Simulation summary

BiAlPAs in #115; rMS-RPBEl; mean atomic volume: 28 Å³/atom
ZrPtZn in P-62m, on the lattice of ZrPtAl; HSEsol; calculated band gap Eg: 0.0 eV